Simulation summary

distorted cubic TaN(100) without adsorbates, surface Ta atom (bonded to 5 N, and to O of the adsorbate; 0.6 Å below the adsorbate-free surface's top heavy atom; one of 2 alike) beside intact adsorbed acetic acid, adsorbed at a surface density of 0.65 × 10¹⁴ per cm² by r²SCAN+rVV10 (remark: the thin slab distorts; the surface is metastable, as it has a lower form; at best metastable, as a reacted form is lower) → shortest Ta–N bond length 2.21 Å, longest Ta–N bond length 2.35 Å, d(Ta–O_ads) 2.22 Å